Calculated properties

the study of adsorption in HSE06+D4 (starting from r2SCAN+rVV10's structures) gives the (01-111) facet of Co2Ni5Ga4Sb4 [R-3m, #166] an adsorption energy of C by HSE06+D4 of 2.56 eV.

the study of adsorption in HSE06+D4 (starting from r2SCAN+rVV10's structures) predicts that the (102) surface of ZrCuSiAs-type LaZnAsO [P4/nmm] has an adsorption energy of C by HSE06+D4 of 5.39 eV.